Computed values

Task: estimate the dielectric-dependent range-separated hybrid r²SCAN result for Al_Mo defect in a free-standing 2H-MoS<sub>2</sub> monolayer (remark: such values missed their lab check).
Answer: transition level above valence band (-1/-2) 2.47 eV, transition level below conduction band (-1/-2) 0.29 eV and transition level relative to the vacuum level (-1/-2) -4.19 eV

Task: estimate the G0W0 from r²SCAN + r²SCAN relaxation energies result for a Co<sub>i</sub> center in tausonite (strontium titanate) (remark: a lower state may be missing; less sure for a partly filled d or f shell; the host's gap is unsure; a doubtful quasiparticle; not converged with the cell's size; not checked against measurements).
Answer: transition level above valence band (+2/+1) 2.73 eV